- cubic Y2O3 in Ia-3, Zr_Y-H_i pair, charge 0, on the Y site with 6 O at 2.28 Å, atom: Y with 6 O at 2.23 to 2.43 Å and 1 H at 2.28 Å, 2.3 Å from the defect: HSE06 ΔSCF on r2SCAN geometries (remark: such values missed their lab check, which had only other elements) Y 3d XPS chemical shift vs. the equivalent site in the defect-free crystal 0.03 eV, Y 3d core-level binding energy shift relative to the average over Y sites in the perfect crystal 0.01 eV
- A-type La2O3, Al_La-Y_La pair, charge 0, atom: Y with 7 O at 2.20 to 2.77 Å and 1 Al at 3.22 Å, part of the defect: r2SCAN ΔSCF (remark: such values missed their lab check, which had only other elements) Y 3d core-level binding energy shift relative to substitutional Y on the La site in charge state 0 0.04 eV, initial-state contribution to the Y 3d core-level shift relative to substitutional Y on the La site in charge state 0 0.01 eV, final-state component of the Y 3d CLS (vs. Y_La with q = 0) 0.03 eV
- m-ZrO2, C_O-Y_Zr pair, charge -1, on the O site with 4 Zr at 2.15 to 2.27 Å, atom: Y with 6 O at 2.19 to 2.37 Å and 1 C at 2.44 Å, part of the defect: PBEsol ΔSCF on r2SCAN geometries (remark: such values missed their lab check, which had only other elements) Y 3d core-level binding energy shift relative to substitutional Y on the Zr site in charge state -1 0.02 eV